compound & space group & functional & result \\
\hline
PdPtCu$_{6}$ & Fm$\bar{3}$m & EAM (force field) & K$_{0}$ 129 GPa \\
HfPtSSe$_{3}$ & Cm & HSEsol & calculated E$_{g}$ (direct) 1.506 eV \\